Simulation summary

## ordered W0.5Mo0.5O3 in Cmm2, relaxed from Cmm2 form 1
PET-OMat-S (machine-learned potential) results
volume: 14.4 Å³ per atom

## YCl3, two-dimensional (2D) nanosheet, -1.5% equibiaxial in-plane strain
PBE results
remark: without LO-TO splitting
highest zone-center phonon: 306 cm⁻¹

## alpha-Ga2O3 in R-3c
LDA results
remark: doubtful: it includes the strain energy of another functional's geometry
formation energy: -2.20 eV per atom
experiment: Ga2O3 (C2/m): formation enthalpy = -1083.5 kJ/mol (298 K)

## HfO2 in Pca2_1, (010) biaxial strain, ε = +2.4%
PBEsol results
lattice constant a: 5.330 Å
lattice constant b: 4.917 Å
lattice constant c: 5.142 Å
density: 10.38 g/cm³
mean distance to the nearest neighbour: 2.054 Å
shortest distance from O to its first shell of neighbours: 2.023 Å
experiment: unstrained HfO2 (phase not stated): density = 10.108 g/cm³ (X-ray diffraction)

## ordered In0.5Ga2.5P2 in R3m
PBE results
formation energy: -0.32 eV per atom

## ordered Hf0.25Zr0.5Ti0.25Se2 in P-4m2
HSE06 results
calculated band gap: 0.92 eV

## NaLiY2Se4 in Cm
HSE06@PBE results
calculated smallest direct gap: 2.495 eV

## CSi3 in R3m
LDA results
density of states within about 0.2 eV of the Fermi level: 0.186 states/eV per atom
mean Fermi velocity: 7.254 10⁵ m/s

## HfSe2 in P2_1/c, (100) biaxial strain, ε_∥ = +2%, ε_⊥ = 0
r2SCAN results
remark: without LO-TO splitting
highest zone-center phonon: 235 cm⁻¹

## TiNi2Zn in Pmmm
PBE results
density of states within about 0.2 eV of the Fermi level: 0.853 states/eV per atom
mean Fermi velocity: 3.013 10⁵ m/s
shear modulus (Hill average): 47.44 GPa
Young's modulus (Hill average): 128.4 GPa
Poisson's ratio (Hill average): 0.354
longitudinal speed of sound in a polycrystal: 5.322 km/s

## SnHg2SeTe2 in P-3m1
PET-OMat-S (machine-learned potential) results
shear modulus (Hill average): 10.74 GPa
Young's modulus (Hill average): 29.76 GPa
elastic constant C11: 59.65 GPa
elastic constant C12: 34.34 GPa
elastic constant C13: 35.88 GPa
elastic constant C33: 57.08 GPa

## Bi2InSbS6, two-dimensional (2D) nanosheet
HSE06@PBE results
calculated band gap: 1.65 eV